r²SCAN predicts that tetragonal K₃(SeO₄)F in I4/mcm has a wavenumber of the most intense infrared band of 871 cm^-1, an IIR of the strongest band of 812 km/mol, a combined IR intensity of all vibrational modes of 2352 km/mol and a frequency of the highest polar LO mode of 918 cm^-1.
HSE06 with spin–orbit coupling predicts that electrons in Cu2Ga2TeSe3 in C2 has a highest power factor normalised by the relaxation time at 600 K with a Seebeck coefficient of magnitude no less than 100 microvolts per K of 3.6 ×10¹⁰ W/(m K² s) and a highest power factor normalised by the relaxation time at 900 K with a Seebeck coefficient of magnitude no less than 100 microvolts per K of 7.4 ×10¹⁰ W/(m K² s).